one-shot HSE06 on r²SCAN+rVV10 orbitals and geometries gives a free-standing (001) slab of polar orthorhombic (Pca21) HfO2 with 6 cation layers (P along [001], double-sided H2O adsorption (1 per face) with 1 H⁺ removed at P+ and re-adsorbed at P−, all per 26 Å² cell) (remark: not checked against measurements; sensitive to the arrangement of H; the k-mesh can miss a band edge) an Eea relative to the bulk conduction-band edge (positively polarised face) of 1.43 eV and an electron affinity from the bulk CBM at the negative polar surface of 0.19 eV.
r²SCAN+rVV10 gives a freestanding (100)-oriented monoclinic Hf0.5Zr0.5O2 (P21/c) thin film with a thickness of 6 cation layers (cations ordered in alternating Hf and Zr planes, 3 H2O per surface, in-plane cell area 27 Å²) (remark: not checked against measurements; some molecules are loosely bound and turn easily; sensitive to the arrangement of H; the k-mesh can miss a band edge) an Eea relative to the bulk conduction-band edge (mean of both sides) of 2.25 eV.
one-shot HSE06 on r²SCAN+rVV10 orbitals and geometries gives a free-standing (010) film of 6 cation layers cut from polar orthorhombic (Pca21) ZrO2 (polar axis c, at +3% biaxial strain, bare) (remark: not checked against measurements; it may have no barrier to the lower form; only metastable; the k-mesh can miss a band edge) an Eea relative to the bulk conduction-band edge (mean of both sides) of 3.14 eV.